Computed values

formula & space group & system & experimental value & functional & remark & result \\
\hline
InAl2BN4 & P-42m & at 2.5 GPa & - & PBEsol & - & calculated smallest direct gap 2.041 eV \\
CdHgSSe & R3m, #160 & - & - & r2SCAN & doubtful: the gap is so narrow that the bands may be crossed or inverted & calculated smallest direct gap 0.122 eV \\
Ti3Ir2CoAl3 & P-62m, #189 & - & - & r2SCAN & - & volume 14.6 Å³/atom \\
Sr2PtH4 & I4/mmm & -1% biaxial strain in the (001) plane & - & LDA+SOC & - & energy relative to the unstrained cell 0.932 meV/atom; mean in-plane stress, positive in tension -1.121 GPa \\
TaRuAs & F-43m, #216 & - & - & PBEsol & - & bulk modulus 210 GPa \\
Ca2ZnCd3Ga2Al2 & C2, #5 & - & - & PBEsol & - & lowest optical phonon at the zone centre (negative if imaginary) 48.49 cm⁻¹ \\
LuSeF & Cmcm, #63 & - & - & LDA & - & calculated band gap 2.32 eV \\
K2P2SO5 & Imm2 & - & - & PBEsol & doubtful & hole mass (harmonic mean over directions) 3.545 m_e \\
Zr3SeS2 & R32, #155 & - & - & r2SCAN & - & highest zone-centre vibration of the computed cell 317.3 cm⁻¹; energy of mixing from ZrS and ZrSe in the P-6m2 structure 19.93 meV/atom \\
Zr2TaCN & C2, #5 & - & - & MACE-MPA-0 (machine-learned potential) & - & shear modulus (Hill average) 92.01 GPa; Young's modulus (Hill average) 240.2 GPa; Poisson's ratio (Hill average) 0.305; longitudinal speed of sound in a polycrystal 5.976 km/s; transverse speed of sound in a polycrystal 3.164 km/s; elastic Debye temperature 436.1 K \\
Ir3Co & Pm-3m, #221 & on the lattice of Ir3Rh & - & r2SCAN & doubtful & mean Fermi velocity 4.005 10⁵ m/s \\
Li2TlAsSe4 & I-42m, #121 & - & - & r2SCAN+rVV10 & doubtful & hole mass (harmonic mean over directions) 0.487 m_e \\
Ga5AlP4As2 & P3m1 & +2% uniaxial strain along [11-20], other dimensions held & - & r2SCAN & - & lowest optical phonon at the zone centre (negative if imaginary) 44.94 cm⁻¹ \\
CoGe2 & Cmce, #64 & +0.75% biaxial strain in the (001) plane & unstrained CoGe2 (face-centered orthorhombic): density = 7.5 g/cm³ & r2SCAN & - & lattice constant a 10.87 Å; lattice constant b 5.645 Å; lattice constant c 5.578 Å; density 7.924 g/cm³; mean distance to the nearest neighbour 2.453 Å; shortest distance from Ge to its first shell of neighbours 2.450 Å \\
BSi2As & I-42d, #122 & - & - & r2SCAN & - & energy of formation -0.09 eV/atom \\
BaAg2InSn & Imm2, #44 & - & - & LDA & doubtful: it includes the strain energy of another functional's geometry & energy of formation -0.33 eV/atom \\